First-principles data

crystal & space group & functional & remark & magnetic moment per atom [Bohr magnetons per atom] \\
\hline
NpPd7 & Fm-3m & r2SCAN meta-GGA & - & 0.00 \\
Ni$_2$Be & I4/mmm & r2SCAN meta-GGA & the magnetic order is undecided & 0.00 \\
Bi$_3$ScS$_6$ & R-3 & r2SCAN+rVV10 & - & 0.00 \\
Dy$_2$AsS & Pmmn & r2SCAN+rVV10 & 4f moments left out & 0.00 \\
ScTiO3 & R-3 & r2SCAN+U & - & 0.00 \\
Sc15W16MoN48 & P1 & r2SCANh & the magnetic order is undecided & 0.04 \\
cubic ScB$_{12}$ & - & DFT (PBEsol) & - & 0.00 \\
BaCa2(CO3)2F2 & Cmcm & r2SCAN meta-GGA & - & 0.00 \\
Y12Si5S28 & P3 & r2SCAN meta-GGA & - & 0.00 \\
Cu$_2$PdGa & P4/mmm & r2SCAN+rVV10 & - & 0.00 \\
Y$_{15}$Ag$_{16}$SbSe$_{32}$ & P1 & HSE06 hybrid DFT & - & 0.00 \\
Ti$_3$Ni$_4$Zn & R-3m & r2SCAN meta-GGA & - & 0.00 \\